Task: estimate the LAK on r2SCAN geometries result for an O atom (bonded to 2 In and 1 Zn at 1.86 to 2.15 Å) in reduced-density amorphous InGaZnO<sub>4</sub> (ρ = 5.53 g cm⁻³) (defect-free, quenched sample 5) (remark: such values missed their lab check; a learned potential made the glass).
Answer: ¹⁷O quadrupolar coupling constant C_Q 4.46 MHz